Al1 N1 (P6_3mc, No. 186), wurtzite phase, tensile loading along [2-1-10] at a fixed pressure of −2 GPa, remaining stresses relaxed, stress and strain measured from the hydrostatically loaded crystal
functional: HSE06 on r2SCAN geometries
remark: not checked against measurements
estimated ideal tensile strength σ_ideal at the r2SCAN peak-stress strain: 37.2 GPa